First-principles data

Within r2SCAN+rVV10, the etch step *GaBr2 + HBr(g) → *GaBr2-Br + H (on 1 Br) (HBr splitting its H-Br bond; once the site has reacted with 2 HBr) on amorphous InGaZnO<sub>4</sub> (bare surface) (at a site with one Ga that starts bonded to O at 1.86, O at 1.96, O at 2.01, O at 2.03 and Br at 2.36 Å, 1.16 nm² cell) (remark: one patch of a glass that a learned potential made; the path only exchanges a proton, and ends with the molecule whole; the reference surface relaxed to a lower form; the site starts with other ligands than the equation's) is found to have a Ga-Br distance at the transition state (a bond that the reaction forms) of 3.33 Å and a Br-H distance at the transition state (a bond that the reaction breaks) of 1.52 Å.